Simulation summary

ScGaAlN3 (I4mm, tetragonal), +1.5% biaxial strain in the (110) plane by DFT-HSE06 -> length of lattice vector a 3.056 angstrom, c 12.80 angstrom, volumetric mass density 5.106 g/cc, nearest-neighbor distance averaged over all atoms 2.037 angstrom, minimum distance from Sc to its nearest neighbors 2.133 angstrom, distance from scandium to the furthest atom in its first coordination sphere 2.235 angstrom
ScBiO3 (Cc, monoclinic), +1.5% biaxial strain in the (100) plane by DFT-PBEsol -> length of lattice vector a 9.772 angstrom, lattice parameter b 5.869 angstrom, c 10.16 angstrom, volumetric mass density 7.287 g/cc, nearest-neighbor distance averaged over all atoms 2.111 angstrom, minimum distance from Bi to its nearest neighbors 2.193 angstrom
V3Cr2W7 (Immm), +2.4% biaxial strain in the (100) plane by DFT-r2SCAN -> length of lattice vector a 4.243 angstrom, lattice parameter b 6.285 angstrom, c 13.31 angstrom, volumetric mass density 14.44 g/cc, nearest-neighbor distance averaged over all atoms 2.632 angstrom, minimum distance from Cr to its nearest neighbors 2.628 angstrom
10H-silicon carbide (P3m1, trigonal), at 16 GPa by DFT-r2SCAN -> length of lattice vector a 3.015 angstrom, c 24.66 angstrom, volumetric mass density 3.429 g/cc, nearest-neighbor distance averaged over all atoms 1.846 angstrom, minimum distance from Si to its nearest neighbors 1.845 angstrom, distance from silicon to the furthest atom in its first coordination sphere 1.854 angstrom; vs experiment: SiC (10H, P3m1) at ambient pressure: a = 3.08, c = 25.18 Å; SiC (4H, P63mc) at ambient pressure: density = 3.2 g/cm³
RbYS2 (P63/mmc, hexagonal) by DFT-r2SCAN -> length of lattice vector a 4.061 angstrom, c 15.33 angstrom, volumetric mass density 3.619 g/cc, nearest-neighbor distance averaged over all atoms 2.909 angstrom
lead monoxide (I4/m, tetragonal) by r²SCAN+rVV10 -> length of lattice vector a 10.19 angstrom, c 3.454 angstrom, volumetric mass density 8.261 g/cc, nearest-neighbor distance averaged over all atoms 2.222 angstrom, minimum distance from O to its nearest neighbors 2.222 angstrom, distance from oxygen to the furthest atom in its first coordination sphere 2.232 angstrom; vs experiment: PbO (phase not stated): density = 9.53 g/cm³ (specific gravity; yellow lead oxide, sold as litharge)
CsAcSeTe (R3m), -2.4% uniaxial strain along [0001] by DFT-HSE06 -> length of lattice vector a 4.781 angstrom, c 25.44 angstrom, volumetric mass density 5.604 g/cc, nearest-neighbor distance averaged over all atoms 3.341 angstrom, minimum distance from Te to its nearest neighbors 3.333 angstrom, distance from tellurium to the furthest atom in its first coordination sphere 3.333 angstrom
AlB2-type VB2 (P6/mmm) by DFT-r2SCAN -> length of lattice vector a 2.986 angstrom, c 3.013 angstrom, volumetric mass density 5.181 g/cc, nearest-neighbor distance averaged over all atoms 1.912 angstrom, mean interatomic distance between vanadium and its 12 nearest neighbouring atoms 2.289 angstrom; vs experiment: a = 2.998, c = 3.056 Å (C32, V-rich), density = 5.1 g/cm³ (AlB2 type, X-ray density)